1. reaction NH3 + Si(OH)3(OSiF(OH)2) → SiF(OH)2(NH2) + Si(OH)4 in aqueous solution, undissociated solutes at 1 mol L⁻¹ in pure water, no explicit solvent molecules: LC-ωPBE-D3(BJ)/SMD//B3LYP-D4 (remark: checked against only a few measurements) Gibbs energy of reaction at 25 °C 40.3 kJ/mol
2. OH-terminated amorphous HfO2 (6.7 OH nm⁻²), reaction MoCl5 → MoCl4* + Cl* at a full inhibitor layer of aniline (bound by aniline + OH* → C6H6N* + H2O; 4.2 per nm²), 1.19 nm² slab cell, gas phase at 10 Pa: transition-state theory on r2SCAN+rVV10 (remark: not checked against measurements; an unconfirmed saddle; one patch of a glass that a learned potential made; the adsorbed precursor is ionized, so this holds only at about one per cell; with estimated vibrations) log10 of the prefactor of the reaction from the adsorbed state in s⁻¹ (400 °C) 10.7, log10 of the rate constant of the reaction from the adsorbed state in s⁻¹ (400 °C) -2.0
3. bare Cu(111) surface relative to amorphous SiO2 with 4.1 OH nm⁻², initial uptake of Hf(NO3)4 after the inhibitor (dimethylamino)trimethylsilane (100 Pa; a full layer wherever it stays), gas-phase precursor at a pressure of 10 Pa: transition-state theory on r2SCAN+rVV10 (no better than guessing on published processes) (remark: this method missed its lab check on sticking probabilities; first steps on ideal surfaces, not a film's selectivity; one patch of a glass that a learned potential made; the slab has a lower form; this approach missed its lab check on selectivity; uptake on Cu(111) may be too high; uptake on SiO2 may be too high) log10 of the uptake rate on Cu(111) over that on SiO2 (150 °C) 21.2, log10 of the uptake rate on Cu(111) over that on SiO2 (250 °C) 18.4
4. SiBCN glass (H atomic fraction 8%, model stoichiometry Si28B24N54C8H10), reaction Si-C + H2O → Si-OH + H-C of one molecule with one Si-C bond, after reaction at one Si–C bond (1.93 Å) chosen for its low-lying transition state, where the attacked Si had 3 N and 1 C neighbors and the leaving C had 2 B and 2 Si, at 95°, 112° and 129° to the bond: r2SCAN+rVV10 (remark: the glass is a bond-switching model) Bader charge of the attacked Si 3.10 e, Bader charge of the leaving C -1.96 e, Bader charge of the molecule's O -1.51 e, Bader charge of the transferred H 0.00 e
5. clean (100) surface of MgO following HCl adsorption to a coverage of 2.8 molecules/nm², 1.41 nm^2 surface supercell: r2SCAN+rVV10 (remark: a rebuilt layer, which a real surface needn't reach) mean Bader charge (added H bonded to 1 O) 0.59 e, mean H-O bond length (added H bonded to 1 O) 0.976 Å
6. a-SiCN:H (39 at.% H, Si36N22C28H54), reaction Si-N + HBr → Si-Br + H-N of one molecule with one Si-N bond, at one 1.77 Å bond picked as typical, with the attacked Si bonded to 1 N and 3 C, and the leaving N to 3 Si at angles of 113° and 119° to the bond, at the transition state: r2SCAN+rVV10 (remark: the glass is a bond-switching model; the highest of 2 saddles) distance from the attacked Si to the leaving N 2.59 Å, distance from the attacked Si to the molecule's Br 2.74 Å, distance from the molecule's Br to the transferred H 2.09 Å, distance from the leaving N to the transferred H 1.04 Å
7. Ga2O3 (amorphous), Ga atom (neighbours O at 1.86, 1.91, 1.91 and 1.92 Å; nearest metal Ga at 2.82 Å; 1.78 Å from the defect) at an O vacancy holding one H (charge 0; as H on metal; the missing O was bonded to 3 Ga; nearest metals Ga at 1.4 Å, Ga at 1.8 Å, Ga at 2.6 Å, Ga at 3.4 Å and Ga at 3.5 Å): r²SCAN (remark: not checked against measurements; a learned potential made the glass; this method's Ga and In couplings were 30 to 70% too small in two measured radicals; the isotropic part lacks core polarization; this form is never the stable one in HSE06) isotropic ⁶⁹Ga hyperfine coupling 340 MHz, principal ⁶⁹Ga hyperfine value (smallest in size) 308 MHz, principal ⁶⁹Ga hyperfine value (middle in size) 317 MHz, principal ⁶⁹Ga hyperfine value (largest in size) 396 MHz
8. interstitial F in amorphous In-Zn oxide (In:Zn = 2:1), Fermi level at the conduction band minimum, against ½F2: r²SCAN (remark: a learned potential made the glass; not checked against measurements) standard deviation over sites of the formation energy (charge -1) 0.28 eV
9. gas-phase ion-pair formation e⁻ + InMe(NH3) → InMe⁻ + NH3⁺ + e⁻: B2GP-PLYP-D3(BJ)//ωB97X-D3(BJ) (remark: not checked against measurements) thermochemical threshold energy at 0 K 10.27 eV
10. reaction Rh(acac)3* → Rh(CH3C(O)CHC(CH2)O)(acac)2* + H* on Rh(111) precovered with 3.8 NH per nm², 1.57 nm² cell, acac: acetylacetonate: harmonic transition-state theory on r2SCAN+rVV10//rev-vdW-DF2 (remark: the same calculation in rev-vdW-DF2 missed its lab check on clean surfaces' barriers; any barrier to entering the layer is left out; the slab's lower magnetic state isn't used; may be too fast, as any rise to the separated fragments isn't counted) log10 of the reaction probability per collision from the gas (300 °C, if the layer doesn't block it) 0.0
11. gaseous SiH2(PMe3)⁻, doublet, in loosely held pieces, anion of: dihydrido(trimethylphosphine)silicon: ωB97X-D3(BJ) (remark: the ion is at best metastable) zero-point energy 3.417 eV
12. EtSH adsorbed on Si0.5Ge0.5(100)-(2×1), with one Cl on each dimer atom, associative (non-dissociative) adsorption at 0.82 nm⁻²: rev-vdW-DF2//r2SCAN+rVV10 (remark: not checked against measurements; one random arrangement of the alloy) adsorption energy (negative if bound) -0.22 eV
13. OH-terminated amorphous SiO2 (4.1 OH nm⁻²), reaction Mo(CO)6 → Mo(CO)5* + CO at a full inhibitor layer of methanesulfonic acid (bound by MeSO3H + OH* → CH3SO3* + H2O; 3.4 per nm²), simulation cell cross-section 1.45 nm²: r2SCAN+rVV10 (remark: one patch of a glass that a learned potential made; the slab has a lower form) reacting Mo-O distance at the transition state 3.08 Å, reacting Mo-C distance at the transition state 3.45 Å
14. the gas-phase dissociative electron attachment e⁻ + Si(tBu)F3 → SiF3 + tBu⁻: r2SCAN-D4//ωB97X-D3(BJ) (remark: not checked against measurements) thermochemical threshold energy at 0 K 3.76 eV
15. Si (Fd-3m, cubic), Se on Si's site at the intrinsic stacking fault on (111), net charge 0 e: PBEsol on rescaled r2SCAN geometries (VASP) (remark: not checked against measurements) segregation energy (on the site nearest the fault plane, negative if bound) -0.163 eV
16. Zr(OH)4(H2O)2 + C2H6O2 = Zr(C2H5O2)(OH)3(H2O) + 2 H2O (aqueous), ligand, in any protonation state: ethylene glycol: ωB97M-V/SMD//B3LYP-D4 with 12 explicit outer waters (remark: not checked against measurements, and ωB97M-V/SMD's mean absolute error on binding constants is 1.8 log units) log10 of the equilibrium constant at 25 °C 1.4, standard Gibbs energy of reaction at 25 °C -8.1 kJ/mol
17. short-circuited TiN(111)/AlN(0001)/TiN(111) capacitor with a wurtzite film and Ti-terminated electrodes, 8 cation planes thick, rock-salt TiN strained to fit the film, abrupt single-domain model, at the interface that the polarization points away from: r2SCAN+rVV10 (remark: not checked against measurements) distance from the film's outermost cations to the electrode's first plane 2.62 Å, buckling of the electrode's first plane 0.00 Å, Bader charge of the nearer half of the electrode 5.36 e/nm², mean Bader charge of the film's outermost N -2.27 e, greatest height of the film's N beyond its outermost cations 0.58 Å
18. amorphous indium gallium oxide with an atomic In:Ga ratio of 1:2, In atom (bonded to 5 O; 3.15 Å from the defect) at interstitial H (charge -1; as a hydroxyl; nearest metals Ga at 2.3 Å, Ga at 2.6 Å, Ga at 2.7 Å, In at 2.8 Å and Ga at 3.1 Å): r²SCAN (remark: not checked against measurements; a learned potential made the glass; metals trap two of the electrons, and in HSE06 such forms are almost never as stable as charge +1; includes a lasting rearrangement of the glass; without the cell's charged background, about 0.2 eV higher per unit of positive charge; with the core hole its sign may differ) initial-state In 1s binding-energy shift (relative to its element's mean in the defect-free film) 0.52 eV, initial-state In 1s binding-energy shift (relative to the same atom without the defect) 0.20 eV
19. benzene adsorbed on bare Cu(111), coverage 1.14 per nm², intact: r2SCAN+rVV10 (remark: this method missed its lab check) adsorption energy (negative if bound) -0.79 eV
20. gas-phase reaction SiH2Br2 + H2O → SiH2Br(OH) + HBr: ωB97M-V//PBE0-D3(BJ) reaction enthalpy at 298 K -12.2 kJ/mol, Gibbs energy of reaction at 298 K and 1 bar -14 kJ/mol, Gibbs energy of reaction at 500 K and 1 bar -16 kJ/mol, Gibbs energy of reaction at 700 K and 1 bar -18 kJ/mol
21. neutral loss of NH2 on electron ionization of gaseous SiH3(NH2) (products: SiH3⁺ + NH2 + 2 e⁻): B2GP-PLYP-D3(BJ)//ωB97X-D3(BJ) (remark: not checked against measurements) thermochemical threshold energy at 0 K 12.32 eV
22. wz-GaN with a cation-site Gd concentration of 33.3%, single-domain (0001) epitaxial film, -1% biaxial strain, alloy modeled by one Ga32Gd16N48 SQS: LDA (remark: not checked against measurements) elastic constant C11 229 GPa, elastic constant C12 128 GPa, elastic constant C13 126 GPa, elastic constant C33 237 GPa, elastic constant C44 50 GPa
23. single Ru-for-Ni substitution 3.8 Å under the terminating Si plane of NiSi2(111): RPBE on rescaled rev-vdW-DF2 geometries (remark: the same calculation in rev-vdW-DF2 missed its lab check on pure metals) substitution energy (Ru taken from solid Ru, Ni returned to ferromagnetic solid Ni) -0.38 eV
24. isolated Ne⁰–Mg⁰ atom pair, lowest electronic state found, head-on collision, vs. center-of-mass energy: scalar-relativistic ωB97M-V (remark: not checked against measurements) distance of closest approach (at 1 eV) 1.901 Å, distance of closest approach (at 3 eV) 1.535 Å, distance of closest approach (at 10 eV) 1.246 Å, distance of closest approach (at 30 eV) 1.019 Å, distance of closest approach (at 100 eV) 0.778 Å, distance of closest approach (at 300 eV) 0.515 Å
25. Pca2_1 HfO2:Sc with 6.25% Sc on the cation sublattice and 1.56% compensating plus 1.56% uncompensated V_O on the O sublattice, zero pressure, one Hf30Sc2O62 SQS: r2SCAN+rVV10 (remark: not checked against measurements) mean static permittivity (at fixed strain) 20.9, mean optical permittivity 4.87, static permittivity along the long axis a (at fixed strain) 18.6, static permittivity along b (at fixed strain) 22.3, static permittivity along the polar axis c (at fixed strain) 21.9
26. interstitial H in amorphous InGaZnO4 of low density (5.53 g/cm³), charge +1, as a hydroxyl whose O is bonded to Zn at 2.05 Å, In at 2.22 Å, In at 2.25 Å, with the next O 2.45 Å from H: r²SCAN (remark: a learned potential made the glass; this method's wavenumbers just missed their lab check) harmonic O-H stretch wavenumber 3738 cm-1, O-H bond length 0.967 Å, Bader charge of H 0.59 e
27. gas-phase reaction Si(NEt2)4 → Si(NHEt)(NEt2)3 + C2H4: PBE0-D3(BJ) (remark: not checked against measurements) activation enthalpy at 298 K (one step) 284.0 kJ/mol, activation entropy at 298 K and 1 bar (one step) 9 J/(mol K)
28. near-interface oxygen vacancy in a-Al2O3/a-InGaZnO4, layer: amorphous InGaZnO4, distance from interface 2: 2.5 Å, bonded atoms: 1 Ga + 2 In + 1 Zn: HSE (remark: one site in one model; one charge is only metastable; the glass itself may hold the carrier; a nearby site is lower; a lower state of another sort isn't counted; a lower structure may be missing; this method missed its lab check) transition level above valence band of amorphous InGaZnO4 (+2/+1) 3.24 eV, transition level below conduction band of amorphous InGaZnO4 (+2/+1) -0.62 eV, transition level above valence band of amorphous Al2O3 (+2/+1) 3.14 eV, transition level below conduction band of amorphous Al2O3 (+2/+1) 2.30 eV
29. dissociation of adsorbed CCN to adsorbed CN and C on the Si termination of IrSi(011) (cell with b < a < c): harmonic transition-state theory on optB88-vdW//rev-vdW-DF2 (remark: the same calculation in rev-vdW-DF2 missed its lab check on barriers) log10 of the forward rate constant in s⁻¹ (200 °C) -4.0, log10 of the forward rate constant in s⁻¹ (300 °C) -1.0, log10 of the forward rate constant in s⁻¹ (400 °C) 1.0, log10 of the backward rate constant in s⁻¹ (300 °C, per site at unit coverages) 5.3
30. gaseous MoOCl(OMe), name: chloro(methoxo)oxomolybdenum: PBE0-D3(BJ)//ωB97X-D3(BJ) (remark: not checked against measurements) vertical ionization energy 8.59 eV, adiabatic ionization energy 8.19 eV, vertical electron affinity 1.24 eV, adiabatic electron affinity 1.38 eV, anion vertical detachment energy 1.54 eV
31. amorphous indium gallium zinc oxide with an atomic ratio of In:Ga:Zn = 1:1:2, Ga atom (bonded to 4 O; 2.87 Å from the defect) at interstitial H (charge -1; as H on metal; nearest metals Zn at 1.7 Å, In at 1.9 Å, Zn at 2.7 Å, Ga at 2.9 Å and Zn at 3.4 Å): LAK on r2SCAN geometries (remark: such values missed their lab check; a learned potential made the glass; usually not the lowest form at this charge; includes a lasting rearrangement of the glass) quadrupole coupling C_Q of ⁷¹Ga 14.4 MHz
32. clean Si(001)-2x1, reaction BH3(g) → BH2* + H* (dissociative adsorption; BH2 goes to the Sn atom and H to the Si atom) at the two atoms of one dimer (bare Si and bare Sn), periodic surface cell, 2.36 nm²: HSE06-D3(BJ)//r2SCAN+rVV10 (remark: not checked against measurements) adsorption energy before reaction (negative if bound) -1.59 eV, reaction energy (from the separated reactants to the product) -1.60 eV